When MnFeCoNi5 [P4/mmm, no. 123] is calculated with EV93, the DOS near EF (about ±0.2 eV) is 0.702 states/eV per atom, the DOS spin polarization near EF is -43.70 % and the largest single-site spin moment (m_max) is 3.302 Bohr magnetons.

When Mo2In2C [P63/mmc] is calculated with TM, the DOS near EF (about ±0.2 eV) is 0.472 states/eV per atom.

When Y3NiZn2Al3 [P-62m, no. 189] is calculated with vdW-DF3-opt1, the DOS near EF (about ±0.2 eV) is 0.704 states/eV per atom.

We ran GGA-PBEsol on LuZnGe [P63/mmc, no. 194] and found that its DOS near EF (about ±0.2 eV) is 0.470 states/eV per atom.

When DyFe3B2 [P6/mmm] is calculated with GGA-PBEsol, the DOS near EF (about ±0.2 eV) is 1.453 states/eV per atom, the DOS spin polarization near EF is -61.66 % and the largest single-site spin moment (m_max) is 4.787 Bohr magnetons.

We ran rMS-RPBEl on Ag4InSnSb2 [P-4m2, no. 115] and found that its DOS near EF (about ±0.2 eV) is 0.353 states/eV per atom.

When a two-dimensional structure of ordered NbS1.5Te0.5 is calculated with r²SCAN, the DOS near EF (about ±0.2 eV) is 0.756 states/eV per atom.

When Sc3NiZn2 [P-3m1, no. 164] (pressurized to 12 GPa) is calculated with HSE (remark: doubtful: the run may have ended in a false, metastable or unconverged electronic or spin state), the DOS near EF (about ±0.2 eV) is 0.460 states/eV per atom.

When UFe4Si4 [I4/m, no. 87] is calculated with GGA-PBEsol (remark: not the ground state; doubtful), the DOS near EF (about ±0.2 eV) is 1.188 states/eV per atom and the largest single-site spin moment (m_max) is 1.544 Bohr magnetons.

We ran HSE on TaPt7 [C2/m, no. 12] and found that its DOS near EF (about ±0.2 eV) is 0.436 states/eV per atom.

We ran LAK on HfPt7 [I4/mmm, no. 139] and found that its DOS near EF (about ±0.2 eV) is 0.833 states/eV per atom.

We ran TM on Ge2HgS2Te [P-3m1, no. 164] (pressurized to 4.5 GPa) and found that its DOS near EF (about ±0.2 eV) is 0.178 states/eV per atom.

When TaCo2Ni [I-4m2, no. 119] (shear strain of +1.5% between the [100] and [001] directions) is calculated with WC, the DOS near EF (about ±0.2 eV) is 0.869 states/eV per atom, the avg. Fermi velocity vF is 2.245 10⁵ m/s, the DOS spin polarization near EF is -50.88 % and the largest single-site spin moment (m_max) is 0.926 Bohr magnetons.

When InB3P3As [Cm, no. 8] (+1% biaxial strain parallel to (001), zero out-of-plane strain) is calculated with GFN1-xTB (tight binding), the DOS near EF (about ±0.2 eV) is 0.035 states/eV per atom.

When Cs2AgGeBr5Cl [I4mm, no. 107] is calculated with HSE03, the DOS near EF (about ±0.2 eV) is 0.137 states/eV per atom.

When AuSbO2 [R-3m] (on the lattice of InSbO2) is calculated with GGA-PBEsol, the DOS near EF (about ±0.2 eV) is 1.020 states/eV per atom and the avg. Fermi velocity vF is 3.116 10⁵ m/s.